crystal & symmetry & case & functional & remark & result \\
\hline
Ru & Fm-3m & in biaxial tension in (110), equal strains in the plane, free along its normal & r²SCAN & not checked against measurements; approximate; only a few wavevectors were tested & σ$_{true}$ at first loss of stability (by phonon softening) 18.0 GPa; biaxial engineering strain at first instability 3.0 % \\
one adsorbed Ni atom on the bare (100) surface of TiC & - & no chemical reaction with the support & RPBE & the same calculation in r2SCAN+rVV10 missed its lab check & E$_b$ = E$_{slab}$ + E$_{atom}$ − E$_{slab}$+atom 2.83 eV \\
amorphous Ga-Zn oxide (Ga:Zn = 5:1) & - & O atom (neighbours Ga at 1.81 Å (which has 4 O), Ga at 1.83 Å (4 O), Zn at 2.27 Å (5 O)), defect-free, quenched sample 7, 1 eV broadening, energy scale calibrated to ZnO's measured peak & r²SCAN with a full core hole & not checked against measurements; a learned potential made the glass & absolute height of the 1st of 2 peaks in the oxygen K-edge absorption spectrum 1.04 Mb; oxygen K-edge photoabsorption cross section at peak 2 of 2 1.03 Mb \\
4H-SiC & P6$_3$mc & substitutional phosphorus on the carbon site adjacent to substitutional magnesium on the silicon site, 4H polytype, charge +2, spin 3/2, on the quasi-cubic site of C and the quasi-cubic site of Si, about C3v symmetry, nucleus: C with 4 Si at 1.85 to 1.89 Å, 2.97 Å from the atom with the most spin, mean of 6 alike & r²SCAN on HSE06 geometries & - & Voronoi spin population of the atom 0.023 electrons \\